Ag₂GaAlSe₄ (space group I4̄) by r2SCAN+rVV10 => density 5.35 g/cm³, energy above competing phases 1 meV/atom, cohesive energy 3.60 eV/atom
Li₃In (space group Fm3̄m) by r2SCAN+rVV10 => formation energy -0.27 eV/atom
YPt₂Al₂ (space group I4/mmm), species: O2 by r2SCAN => energy given off on taking up O2 10.90 eV per molecule, mass that the first step takes up as O2 2.7 %
orthorhombic MgGeN₂ by the study of doping limits (r2SCAN, against HSE06's band edges) => p-type doping limit above the valence-band top 1.15 eV, n-type doping limit below the conduction-band bottom 0.73 eV
Mn₃Ni₁₂Cu (space group P4/mmm) by r2SCAN => largest atomic moment 3.53 μB, magnetisation 1.23 T, size of the spin polarisation at Fermi level 60 %, lead of parallel spins over the best other order 7 meV per magnetic atom
Nd₃IO₇ (space group Cmc2₁), no spin by r2SCAN => volume 15.3 Å³/atom
Cd2TeSe (space group P-4m2), (112) surface, atoms: as cut by HSE06, as a correction to r2SCAN+rVV10 => ionisation energy by HSE06 5.30 eV, electron affinity by HSE06 3.88 eV
LiBaSb (space group P6₃/mmc), (101̄2) slab by r2SCAN+rVV10 => surface energy 0.68 J/m2
Y2ZnS4 (space group Pnma) by r2SCAN+rVV10 => bulk modulus 72 GPa
alpha-quartz GeO₂ (space group P3₁21) by HSE06 => calculated band gap 5.48 eV [measured: band gap 6.6 eV (hexagonal, quartz type)]
Lu4SiS3 (space group I4/mmm), pair: S Si by PET-MAD, in a cluster expansion on structures that the potential relaxed and DFT didn't => disordering temperature by a learned potential's cluster expansion 470 K, temperature of full disorder by a learned potential's cluster expansion 530 K, share of antisites at 1000 K by a learned potential's cluster expansion 75 %, ordering energy by a learned potential's cluster expansion 26 meV per atom
CaSm16Zn7Sb32 (space group I-42m) by r2SCAN+rVV10 (remark: 4f levels left out) => calculated band gap 0.00 eV
Lu₈ZnAl₄O₁₈ (space group P2₁), no spin by r2SCAN => formation energy -3.46 eV/atom
K₂HgSnSe₄ (space group I4̄2m) by HSE06 => calculated least direct gap 2.47 eV, calculated band gap with spin-orbit coupling 2.33 eV [measured: K2HgSnSe4 (tetragonal): band gap 2.01 eV]
La₂Pt₃CuSi₄ (space group P4̄m2) by r2SCAN => formation energy -1.06 eV/atom
LaGdO₂ (space group R3̄m) by r2SCAN => density 8.56 g/cm³, energy above competing phases 32 meV/atom, cohesive energy 6.46 eV/atom, states at Fermi level 0.30 per eV per atom